DFT results

crystal	case	functional	remark	enthalpy at 298 K relative to the separated reactants [kJ/mol]
prereaction complex for gas-phase formation of Nb(HCOO)I4 and HI from NbI5 and HCOOH by protonolysis	singlet	PBE0-D3(BJ)//ωB97X-D3(BJ)	not checked against measurements	-60.4
pre-reactive complex for gas-phase ligand exchange between RhCl(CO)2 and AlH3 to form RhH(CO)2 and AlH2Cl	singlet	ωB97M-V//ωB97X-D3(BJ)	not checked against measurements	-158.6
prereaction complex for the addition WOCl4(g) + H2O(g) → W(OH)2Cl4(g)	singlet	PBE0-D3(BJ)//ωB97X-D3(BJ)	not checked against measurements	-56.8
Mo(CO)5···B(OH)(OSiH3)2 precursor complex en route to MoH(OB(OSiH3)2)(CO)5 in the gas phase	singlet; second reactant: a molecular model of boron's hydroxyl; surface modeled: silica	PW6B95-D3(BJ)//ωB97X-D3(BJ)	not checked against measurements	-74.1